Calculations on the recoil ejection of F from the surface of initially bare α-quartz SiO2(0001), closed by siloxane bridges, then modified (added HF: 0.7 per nm²) (kick along the outward normal to the F atom, which has 1 F-Si bond to the surface and is outermost, 1.44 nm² cell at 0 K) with RPBE on r2SCAN geometries (remark: not checked against measurements) yield a frozen-atom removal energy (to take neutral F far away with every atom frozen) of 6.74 eV. With HSE06 on r2SCAN geometries, we obtain for the recoil ejection of Cl from the surface of HCl-treated Si(111) (starting termination of one H per top Si, uptake of 5.2 HCl per nm²) (kick along the outward normal to the Cl atom, which has 1 Cl-Si bond to the surface and is outermost, 1.15 nm² cell at 0 K) (remark: the same calculation in r2SCAN missed its lab check on differences between elements' cohesive energies) a frozen-atom removal energy (to take neutral Cl far away with every atom frozen) of 4.47 eV. Calculations on the recoil ejection of O from the surface of rearranged form of bare monoclinic HfO2(001) (kick along the outward normal to the O atom, which has 2 O-Hf bonds to the surface and is outermost, 1.06 nm² cell at 0 K) with PBEsol on r2SCAN geometries (remark: not checked against measurements) yield a frozen-atom removal energy (to take neutral O far away with every atom frozen) of 10.01 eV. Calculations on the recoil ejection of GeH2 from the surface of H-terminated Si$_{0.5}$Ge$_{0.5}$(100)-(2×1) (one H per dimer atom) after addition of 2.4 HCl per nm² (kick along the outward normal to the group GeH2 as a whole, which has 2 Ge-Ge bonds to the surface and whose Ge lies 3.11 Å below the highest atom, 1.22 nm² cell at 0 K) with DFT-r2SCAN (remark: not checked against measurements) yield a frozen-atom removal energy (to take neutral GeH2 far away with every atom frozen) of 4.25 eV. With DFT-r2SCAN, we obtain for the recoil ejection of Al from the surface of bare α-Al2O3(0001) (kick along the outward normal to the Al atom, which has 3 Al-O bonds to the surface and is outermost, 1.37 nm² cell at 0 K) (remark: not checked against measurements) a frozen-atom removal energy (to take neutral Al far away with every atom frozen) of 14.37 eV. With r2SCAN+rVV10 on r2SCAN geometries, we obtain for the recoil ejection of TiO from the surface of initially bare TiN(100), then modified (N replaced by 2 O: 1.4 per nm²) (kick along the outward normal to the group TiO as a whole, which has 4 Ti-N and 1 Ti-O bonds to the surface and whose Ti lies 1.65 Å below the highest atom, 0.71 nm² cell at 0 K) (remark: not checked against measurements) a frozen-atom removal energy (to take neutral TiO far away with every atom frozen) of 7.67 eV. Calculations on the recoil ejection of Si(NH2) from the surface of β-Si$_3$N$_4$(0001) slab carrying 6.0 NH$_2$ and 6.0 NH per square nanometer (kick along the outward normal to the group Si(NH2) as a whole, which has 3 Si-N bonds to the surface and whose Si lies 2.27 Å below the highest atom, 1.50 nm² cell at 0 K) with r2SCAN+rVV10 on r2SCAN geometries (remark: not checked against measurements) yield a frozen-atom removal energy (to take neutral Si(NH2) far away with every atom frozen) of 13.03 eV. With HSE06 on r2SCAN geometries, we obtain for the recoil ejection of Mg from the surface of bare (100)-oriented MgO surface (kick along the outward normal to the Mg atom, which has 5 Mg-O bonds to the surface and lies 0.04 Å below the highest atom, 1.41 nm² cell at 0 K) (remark: not checked against measurements) a frozen-atom removal energy (to take neutral Mg far away with every atom frozen) of 11.43 eV. With RPBE on r2SCAN geometries, we obtain for the recoil ejection of Cl from the surface of initially bare Cu(111), then modified (added Cl: 6.1 per nm²) (kick along the outward normal to the Cl atom, which has 3 Cl-Cu bonds to the surface and is outermost, 0.66 nm² cell at 0 K) (remark: the same calculation in r2SCAN missed its lab check on differences between elements' cohesive energies) a frozen-atom removal energy (to take neutral Cl far away with every atom frozen) of 2.88 eV. Calculations on the recoil ejection of N from the surface of bare cubic TaN(100) (kick along the outward normal to the N atom, which has 5 N-Ta bonds to the surface and is outermost, 0.77 nm² cell at 0 K) with DFT-r2SCAN (remark: not checked against measurements; r2SCAN probably overstates the slab's magnetism) yield a frozen-atom removal energy (to take neutral N far away with every atom frozen) of 7.42 eV. Calculations on the recoil ejection of O from the surface of monolayer of MoS2, then modified (added O: 0.7 per nm²) (kick along the outward normal to the O atom, which has 1 O-S bond to the surface and is outermost, 1.40 nm² cell at 0 K) with RPBE on r2SCAN geometries (remark: not checked against measurements) yield a frozen-atom removal energy (to take neutral O far away with every atom frozen) of 3.25 eV.